* the reaction CH2N* → HCN* + H* on Mo(110): rev-vdW-DF2 (remark: not checked against measurements) reaction energy for separately adsorbed reactants and products -0.71 eV
* Ru(0001) with 1.0×10¹⁴ F/cm² on its terrace, etch step *RuF3 + *F → RuF4(g) (the Ru is an adatom, and takes F from the terrace), 1.01 nm² cell: rev-vdW-DF2//r2SCAN+rVV10 (remark: not checked against measurements; a structure isn't fully relaxed) reaction energy excluding product desorption 0.56 eV, energy change to the adsorbed product in its lowest-energy binding mode found 0.54 eV
* α-cristobalite SiO2(101) terminated by 4.9 non-geminal single silanol groups per nm², reaction O-Zr(NMe2)3* + H → O-Zr(NMe2)2* + HNMe2 (ligand's removal by a hydrogen atom; following O-H* + Zr(NMe2)4 → O-Zr(NMe2)3* + HNMe2; the grafted Zr is bonded to one O and one OH of the surface), 1.63 nm² cell: ωB97M-V//r2SCAN+rVV10 (remark: not checked against measurements; other bonds change too) reaction energy from separated reactants to separated products -1.21 eV, E_rxn with the gaseous product still adsorbed, relative to the separated reactants -1.84 eV, product desorption energy 0.63 eV